Calculated properties

| Crystal | Symmetry | System | Functional | Remark | Result |
|---|---|---|---|---|---|
| Ge | - | I$_{\mathrm{Ge}}$ defect, under the most favourable growth conditions for the dopant, Δμ_I = -1.06 eV and Δμ_Ge = 0 eV relative to the elemental phases | r²SCAN with HSE06 band edges | an unsure finite-size correction; not checked against measurements | defect formation energy of the -1 charge state for E$_F$ at the valence band edge 5.51 eV |
| Si | - | Ar$_{\mathrm{i}}$ defect, uncharged | HSE06 (partly with r²SCAN force constants) + T-matrix | not checked against measurements | lowest resonant phonon-scattering frequency, sharp or broad, from the scattering phase shifts 7.6 THz |
| YAG (Y$_3$Al$_5$O$_{12}$) | Ia$\bar{3}$d, #230 | Au$_{\mathrm{i}}$ defect | r²SCAN with HSE06 band edges | a lower state may be missing; spin-orbit coupling matters here, and is left out; less sure for a partly filled d or f shell; the host's gap may be too narrow | (+/-) level relative to the valence band maximum 4.47 eV; (+/-) level's depth below the conduction band minimum 1.79 eV |
| a-In–Ga–Zn–O with cation ratio In:Ga:Zn = 2:3:1 | - | O atom (bonded to 3 Ga at 1.84 to 1.90 Å), defect-free, melt-quenched sample 7 | DFT-r2SCAN | such values missed their lab check; a learned potential made the glass | ¹⁷O NMR quadrupolar coupling parameter C_Q 6.01 MHz; η$_Q$ 0.13 |
| Si vacancy near the SiO$_2$ interface with fully relaxed (001)-oriented Si$_{0.5}$Ge$_{0.5}$ | - | at a depth of 4.9 Å in the Si$_{0.5}$Ge$_{0.5}$ from interface 2, with 2 Ge + 2 Si as nearest neighbors | DFT-r2SCAN | one site in one model; one charge is only metastable; the defect moves or rebonds away from this site; a nearby site is lower; a lower state of another sort isn't counted; its rebonding leaves an atom further out short of a bond; the same calculation in HSE06 missed its lab check | -1/-2 trap level above the Si$_{0.5}$Ge$_{0.5}$ valence band edge -0.26 eV |
| amorphous phase of MgSiO$_3$ | - | one H2O molecule, at rest in the lowest-energy site of one cell, centered 1.61 Å from the nearest atom of the pristine glass, shortest contact H–O 1.29 Å | r²SCAN+rVV10 | a learned potential made the glass; bonds of the glass change; for the intact gas, which may also react with the glass | rigid-host harmonic frequency ω of guest mode 7 (in descending order of frequency) 490 cm^-1; rigid-host harmonic frequency ω of guest mode 8 (in descending order of frequency) 270 cm^-1; rigid-host harmonic frequency ω of guest mode 9 (in descending order of frequency) 240 cm^-1 |
| O_i near the HfO$_2$/SiO$_2$/Si$_{0.5}$Ge$_{0.5}$(001) interface (Si$_{0.5}$Ge$_{0.5}$ strained to Si) | - | depth 0.1 Å into a-SiO$_2$ above interface 1, the upper Si$_{0.5}$Ge$_{0.5}$(001) face, Si coordination 2 at charge 0 and 2 at charge -2 | TASK | one site in one model; the defect moves or rebonds away from this site; not converged with the cell's size; the same calculation in HSE06 missed its lab check | disproportionation energy U_eff for 2 D^q → D^(q+1) + D^(q−1), q = -1 -0.88 eV |
| zinc-blende GeSi | F-43m | Er on Ge's site, ordered model, charge +1, Er relaxed off the site | DFT-r2SCAN | - | off-center displacement of Er 0.83 Å |
| monoclinic Al$_7$BN$_8$ | Cm, #8 | Er$_{\mathrm{Al}}$ defect, chemically ordered alloy, 4b site, 4 N neighbors, mean bond length 1.90 Å | G0W0 from r²SCAN + r²SCAN relaxation energies | the carriers may be the host's own; the host's gap may be too narrow; not converged with the cell's size; not checked against measurements; 4f levels left out | (2+/0) level relative to the valence band maximum 1.28 eV |
| the aqueous cleavage of the Sc-N bond of ScCl2(H2O)-NHSc(OH)2(H2O) (a cluster model of ScN) by H2O2 (keeping its O-O bond) | - | 3 further explicit waters, etchant at 1 mol/L, a path on which the metal first binds the new group | r²SCAN-D4/SMD//B3LYP-D4 | this method missed its lab check; includes the metal's uptake of water; the metal may hold too few waters; forms with a further bridge, which can be much lower, were left out | ΔG$_{RC}$ relative to isolated reactants (T = 25 °C) -83.9 kJ/mol; Gibbs free energy of the first transition state (Sc-O bond formation) relative to the separated reactants at 25 °C -69.7 kJ/mol; ΔG for forming the first intermediate, with the bond unbroken and a new non-water ligand on the metal, from the separate reactants at 25 °C -99.5 kJ/mol; Gibbs free energy of the second intermediate (bond intact, new non-water ligand on the metal) relative to the separated reactants at 25 °C -110.0 kJ/mol; relative Gibbs energy of the post-reaction complex (25 °C, separated reactants as zero) -184.5 kJ/mol |
| Ti substituted for Si at the (211) twin boundary of C11b-type MoSi$_2$ | - | one solute per 0.85 nm² of GB, occupying the Si site that is most compressed | DFT-r2SCAN | not checked against measurements | solute segregation energy, referenced to a substitutional site in bulk MoSi$_2$ (negative values favour segregation) -0.20 eV |
| Ni(CH2CHCH2)Cp adsorbed on Al/Ni-terminated NiAl(110) precovered with 3.0 (Cp) per nm² | - | surface cell area 1.64 nm² | rev-vdW-DF2 | - | sum of net atomic Bader charges over the adsorbate 0.00 e; adsorbate-induced work function change -0.07 eV; highest adsorbate normal-mode frequency (harmonic approximation) 3156 cm^-1 |
| N adsorbed on free-standing monolayer 1T-PtS$_2$ | - | - | rev-vdW-DF2 | the same atoms are lower as another defect; not checked against measurements | binding energy of the free neutral atom to the sheet (positive if bound) 2.69 eV |
| aluminum nitride (AlN) | - | Ag$_{\mathrm{Al}}$ defect, net spin moment: 2 μB for charge 0, 1 μB for charge -1 | HISS | such barriers missed their lab check, and real ones can be far lower | Marcus barrier height for hole trapping at the defect with charge -1 1.00 eV |
| short-circuited Mo(110)/Pca2_1-Hf$_{0.5}$Zr$_{0.5}$O$_2$(001)/Mo(110) heterostructure | - | film 8 cation planes thick, ordered alloying, bcc Mo at the film's in-plane lattice constant, sharp monodomain, cubic fluorite reference for P, Ti monolayer substituting the top electrode's film-side first plane | r²SCAN+rVV10 | not checked against measurements; a band edge is near the Fermi level in r2SCAN+rVV10, so carriers may spill into the film; electrons in the film probably pin an interface's barrier | average electron barrier of the two contacts, poled up minus poled down -0.46 eV |
| thermal ALD of Rh on Rh(100) from Rh(acac)(cod), then H2O | - | doses: 10 Pa for 2 s then 100 Pa for 10 s, with 5 s purges, acac: acetylacetonate, cod: 1,5-cyclooctadiene | a mean-field microkinetic model on r²SCAN+rVV10//rev-vdW-DF2 (worse than guessing on published processes) | this model missed its lab check; the model has no sink for the precursor's carbon, so any that stays limits growth; no sign that the precursor is stable; saturation is unsure, as dense layers rebuild the surface | maximum deposition temperature within the ALD window, scanned from 50 to 400 °C 400 °C |
| Zn diffusion along the coincidence interface of Cu(111) with C-terminated 3C-SiC(-1-1-1) | - | matched at 13:9 surface cells, rotated by 13.9°, SiC strained by -1.4% and -1.4% | DFT-r2SCAN | this method missed its lab check; an idealized interface | energy of Zn in the substitutional position above its ground-state configuration there 0.00 eV; energy of the Zn–vacancy complex on Cu sites above the most stable Zn configuration there 0.37 eV |
| amorphous Ga-Zn oxide (Ga:Zn = 1:1) | - | O atom (bonded to 1 Ga and 3 Zn; 2.97 Å from the defect) at an O vacancy holding two H (charge +2; as one H on metal and a hydroxyl; the missing O was bonded to 2 Ga and 1 Zn; nearest metals Ga at 1.8 Å, Zn at 2.2 Å, Ga at 2.9 Å, Zn at 3.1 Å and Ga at 3.2 Å) | DFT-r2SCAN | such values missed their lab check; a learned potential made the glass; the sign means little, as η is near 1 | ¹⁷O NMR quadrupolar coupling parameter C_Q 2.76 MHz; η$_Q$ 0.93 |
| reactant complex of the gas-phase protolysis Ir(acac)(cod) + HN(CH3)2 → Ir(N(CH3)2)(cod) + Hacac | - | singlet; Hacac: acetylacetone (enol), acac: acetylacetonate, cod: 1,5-cyclooctadiene | r²SCAN-D4//ωB97X-D3(BJ) | not checked against measurements | H(298 K) − ΣH(free reactants, 298 K) -19.4 kJ/mol |
| ZrO$_2$:Sc,H (antipolar Pbca, Sc = 3.12% of cations, H = 1.56% of anions) | - | relaxed lattice parameters and positions (zero stress), one Zr$_{31}$ScO$_{63}$H SQS, no configurational averaging | HSE06 on r²SCAN+rVV10 geometries | not checked against measurements | HOMO offset relative to the polar orthorhombic Pca2_1 phase, with levels aligned at the anions -0.07 eV; conduction-band-minimum shift from the polar Pca21 phase's value, anion-aligned -0.18 eV |
| normal Ge-O bond close to the Ge(001)/HfO$_2$ interface | - | 0.0 Å into the Ge from interface 1, the upper (001) face of Ge against HfO2, total charge 0, reaction: Ge-O + H2 → Ge-H + H-O | DFT-r2SCAN | one path at one site in one model; the bonds that change differ from those named; an end point may not be fully relaxed; not checked against measurements | ΔE$_{IS}$ vs. neutral site + H$_2$(g) 0.15 eV; E$_{TS}$ − E(site⁰) − E(H$_2$, gas) 1.91 eV; energy of the reaction-path end point relative to the neutral site and H$_2$ at infinite separation 0.32 eV |
| B diffusion along the coincidence interface of Mo(001) with TiN(001) | - | domain-matched at 8:9 surface unit cells, 45° twist, TiN carrying strains of -0.7% and -0.7% | RPBE | the same calculation in r2SCAN missed its lab check; an idealized interface | diffusion barrier of interstitial B along [010] 1.45 eV; diffusion barrier of interstitial B along [$\bar{1}$00] 1.45 eV |
| bare TiN(100) | - | ordered monolayer of the carboxylic acid C7HF5O2 (R-COOH → RCOO* + ½ H2, R = pentafluorophenyl), 3.74 molecules per nm², 2 per cell | rev-vdW-DF2 | - | number of adsorbate–surface bonds averaged over the molecules 2 per molecule; average O(molecule)–Ti(surface) bond distance 2.08 Å |
| B-Nb$_2$O$_5$ | - | F$_{\mathrm{i}}$ defect | DD-RSH-CAM | - | nearest-neighbor F-Nb distance (charge state -1) 2.01 Å |
| a-In–Ga–Zn–O with cation ratio In:Ga:Zn = 1:4:1 | - | Zn atom (bonded to 3 O; to 4 O without the defect; 3.38 Å from the defect) at an O vacancy holding one H (charge +1; as H on metal; the missing O was bonded to 1 In and 2 Ga; nearest metals Ga at 2.0 Å, In at 2.1 Å, Ga at 2.2 Å, Ga at 3.1 Å and In at 3.6 Å) | HSE06 on r²SCAN geometries | such values missed their lab check; a learned potential made the glass | ⁶⁷Zn NMR quadrupolar coupling parameter C_Q 47.0 MHz |
| hydroxylated (101) face of α-cristobalite SiO$_2$ with 4.9 OH nm⁻² present as single silanols | - | band of the O-H stretch of OH bonded to Hf (one mode per cell) at the reacting site after the step Hf-O-H* + ZnEt2 → Hf-O-ZnEt* + C2H6 (earlier: HfCl4 binds at O-H and loses Cl as HCl, then H2O replaces the grafted group's Cl with OH, releasing HCl (three times)), cell area 1.6 nm² | DFT-PBEsol | not checked against measurements; another conformer than in r2SCAN+rVV10; the product may have lower forms | IR intensity per cell with the field normal to the surface 3.0 km/mol |
| indium nitride (InN) | - | Pt$_{\mathrm{i}}$ defect | DFT-r2SCAN | - | nearest-neighbor Pt-N distance (charge state +2) 1.87 Å; nearest-neighbor Pt-N distance (charge state +1) 1.95 Å |
| dissociative electron ionisation of an isolated BH$_2$(NiPr$_2$) molecule into BH$_2$⁺, neutral NiPr$_2$ and 2 outgoing electrons | - | - | r²SCAN-D4//ωB97X-D3(BJ) | not checked against measurements | E$_{th}$ (thermochemical, 0 K) 13.77 eV |
| substrate-free ultrathin film of anatase-type TiO$_2$ (parent space group I41/amd, (101) orientation, 6 cation layers) | - | 2×1 supercell, non-passivated, 2 Al_Ti and 1 V_O in each 39 Å² cell, dopants placed in the interior (middle) layers | one-shot HSE06 on r²SCAN+rVV10 orbitals and geometries | not checked against measurements | solution energy (taking up corundum and giving off rutile TiO2) 0.824 eV per Al |
| β-Si$_3$N$_4$(0001) (NH$_2$: 6.0 nm⁻², NH: 6.0 nm⁻²) | - | band of the antisymmetric N-H stretch of NH2 bonded to Si (one mode per cell) at the reacting site after the step N-H* + HfCl4 → N-HfCl3* + HCl, cell area 1.5 nm² | DFT-PBEsol | not checked against measurements; the product may have lower forms; rough, from few k-points | integrated IR absorption intensity per cell, summed over both in-plane polarisations 32 km/mol |
| interstitial F at the coincidence interface of Si-terminated CoSi2(111) with N-terminated WC-type TaN(0001) | - | one solute atom per 0.86 nm², matched at 7:12 surface cells, rotated by 10.9°, TaN strained by -2.2% and -2.2% | RPBE | not checked against measurements; an idealized interface, with no sites tried inside the TaN; a lower structure may exist; the clean interface may be only metastable | segregation energy from its most stable form, which pushes one Co off its site into an interstice, in bulk CoSi2 (negative if bound) (most stable site) -1.85 eV |
| hydroxylated h-La$_2$O$_3$(0001) (10.0 OH nm⁻²) | - | band of the antisymmetric deformation of CH3 bonded to Si (6 modes per cell) at the reacting site after the step O-H* + SiMe3(NMe2) → O-SiMe3* + HNMe2, cell area 1.2 nm² | r²SCAN+rVV10 | not checked against measurements; one of several forms of this termination; the product may have lower forms | IR intensity per cell with the field normal to the surface 4.9 km/mol |